First-principles data

| compound | symmetry | functional | static dielectric constant |
|---|---|---|---|
| cubic RhAsS | P213, no. 198 | DFT (r2SCAN) | 20 |